Crystal  Space group  Functional  Result
Ba6In2O10  I4/m, No. 87  r2SCAN  formation energy from the elements -2.42 eV atom⁻¹
BaSi4O9  Pbcm, No. 57  r2SCAN  calculated energy band gap 5.56 eV